At the PBEsol level, the (100) tetragonal rutile VO2 surface (11.3 Å film) shows a density of states within about 0.2 eV of the Fermi energy of 0.472 states/eV per atom, a degree of spin polarisation around E_F of 79.62 % and a highest spin moment of any atom of 0.975 Bohr magnetons.